The complex formed by a missing Ga atom and N incorporated on the O sublattice in monoclinic Ga2O3 (with the Ga site 4-coordinated by O (⟨d⟩ = 1.84 Å) and the O site 3-coordinated by Ga (⟨d⟩ = 1.87 Å), net spin moment 2 μ_B at q = 0, 1 μ_B at q = -1) was studied in HISS (remark: one charge is never the lowest (negative U); this method missed its lab check), where its transition level above valence band (0/-1) equals 3.63 eV and its transition level below conduction band (0/-1) equals 1.76 eV.
Within rev-vdW-DF2, free-standing 2H-WS2 monolayer with Zr at the S site (remark: such values missed their lab check) is found to have a transition level above valence band (+1/0) of 0.05 eV, a transition level below conduction band (+1/0) of 1.81 eV, a transition level relative to the vacuum level (+1/0) of -5.88 eV, a transition level above valence band (0/-1) of 2.21 eV, a transition level below conduction band (0/-1) of -0.34 eV and a transition level relative to the vacuum level (0/-1) of -3.72 eV.
Cl incorporated on the O sublattice in cuprite Cu2O (total spin moment of 1 μB in the 0 charge state and 0 μB in the -1 charge state, with a metastable structure in the -1 charge state) was studied in DD-r²SCAN (remark: it has rearranged away from the named sites; one charge is never the lowest (negative U)), where its transition level above valence band (0/-1) equals 1.44 eV and its transition level below conduction band (0/-1) equals 0.70 eV.
Within r2SCAN, the complex formed by Ge incorporated on the Si sublattice and B incorporated on the Si sublattice in alpha-quartz SiO2 (total spin moment of 1 μB in the -2 charge state and 0 μB in the -3 charge state, with a metastable structure in the -3 charge state) (remark: one charge is never the lowest (negative U); the pair isn't bound at some charges; an unsure charge correction; this method missed its lab check) is found to have a transition level above valence band (-2/-3) of 6.19 eV and a transition level below conduction band (-2/-3) of 0.42 eV.
Within r²SCAN with HSE06 band edges, B incorporated on the Se sublattice in ordered Mg0.125Zn0.875Se (F-43m) (ordered-alloy host, Wyckoff position 16e, coordinated by 4 Zn atoms (mean bond length 2.47 Å)) (remark: the host's gap may be too narrow) is found to have a transition level above valence band (+3/0) of 0.82 eV, a transition level below conduction band (+3/0) of 1.67 eV, a transition level above valence band (0/-1) of 1.14 eV, a transition level below conduction band (0/-1) of 1.35 eV, a transition level above valence band (-1/-2) of 1.89 eV and a transition level below conduction band (-1/-2) of 0.60 eV.
The complex formed by Si incorporated on the Ge sublattice and Ga incorporated on the Ge sublattice in rutile GeO2 (minimum-energy configuration at every charge state) was studied in DD-r²SCAN (remark: not checked against measurements), where its transition level above valence band (+1/0) equals 0.67 eV, its pressure coefficient of the transition level's height above the valence band (+1/0) equals -9 meV/GPa and its pressure coefficient of the transition level's depth below the conduction band (+1/0) equals 62 meV/GPa.
C on O's site in MgO (Fm-3m) (net spin 1 μB at charge +5 and 0 μB at charge +4) was studied in r2SCAN (remark: it has rearranged away from the named sites; one charge is never the lowest (negative U); an unsure charge correction; one charge would lose its carrier to a band; this method missed its lab check), where its transition level above valence band (+5/+4) equals -0.83 eV and its transition level below conduction band (+5/+4) equals 6.52 eV.
Interstitial N in HfZrO4 (Pc) (net spin 1 μB at charge +4 and 0 μB at charge +3, in a metastable form at charge +3) was studied in HSE06 (remark: one charge is never the lowest (negative U); an unsure charge correction; the host itself traps this carrier about as well), where its transition level above valence band (+4/+3) equals 0.62 eV and its transition level below conduction band (+4/+3) equals 4.99 eV.
Within PBEsol on r²SCAN geometries, a single Rh impurity atom in a bond-switched amorphous SiO2 network at ordinary density (mean over the most stable site of each cell) (remark: not checked against measurements; the glass is a bond-switching model; inside a band) is found to have a transition level above valence band (+3/+2) of -1.41 eV.
Within DD-RSH-CAM, Pd at an interstitial site in ordered Ga0.125Al0.875N (Cm) (atomically ordered alloy) (remark: a lower state may be missing; less sure for a partly filled d or f shell; this method missed its lab check) is found to have a transition level above valence band (+3/+2) of 0.52 eV, a transition level below conduction band (+3/+2) of 5.46 eV, a transition level above valence band (+2/+1) of 1.99 eV and a transition level below conduction band (+2/+1) of 4.00 eV.
an extra Sn atom in organosilicate glass (SiCOH) with one methyl group to three Si (mean over the most stable site of each cell) was studied in r2SCAN (remark: not checked against measurements; the glass is a bond-switching model), where its transition level above valence band (+2/+1) equals 2.06 eV and its transition level above valence band (+1/0) equals 2.92 eV.
Within HSE06, a missing La atom in rhombohedral LaAlO3 (total magnetic moment 1 μB for q = -2 and 0 μB for q = -3) is found to have a transition level above valence band (-2/-3) of 0.79 eV and a transition level below conduction band (-2/-3) of 4.68 eV.
Within DD-r²SCAN, the complex formed by Zr incorporated on the La sublattice and Hf incorporated on the La sublattice in A-type La2O3 (minimum-energy configuration at every charge state) (remark: not checked against measurements) is found to have a transition level above valence band (0/-1) of 5.46 eV, a pressure coefficient of the transition level's height above the valence band (0/-1) of -16 meV/GPa and a pressure coefficient of the transition level's depth below the conduction band (0/-1) of 19 meV/GPa.
Within dielectric-dependent range-separated hybrid r²SCAN, O on N's site beside O on N's site in free-standing monolayer h-BN (remark: such values missed their lab check) is found to have a transition level above valence band (+2/+1) of 2.03 eV, a transition level relative to the vacuum level (+2/+1) of -5.82 eV, a transition level above valence band (+1/0) of 3.76 eV, a transition level relative to the vacuum level (+1/0) of -4.09 eV, a transition level above valence band (0/-1) of 6.81 eV and a transition level relative to the vacuum level (0/-1) of -1.04 eV.
Interstitial Pd in MgZn3Se4 (P-43m) (an ordered alloy) was studied in HSE06 (remark: a lower state may be missing; less sure for a partly filled d or f shell; the host's gap may be too narrow; this method missed its lab check), where its transition level above valence band (+1/0) equals 0.80 eV and its transition level below conduction band (+1/0) equals 1.84 eV.
Within DD-RSH-CAM, a substitutional Ti dopant in Ge (remark: an unsure finite-size correction; spin-orbit coupling matters here, and is left out; less sure for a partly filled d or f shell; this method missed its lab check) is found to have a transition level above valence band (0/-1) of 0.27 eV and a transition level below conduction band (0/-1) of 0.44 eV. In the lab, Ge (Fd-3m) shows a defect level above the valence band of 0.028 eV (for Ti, single acceptor, 0/-, substitutional, corrected for Poole-Frenkel effect, DLTS).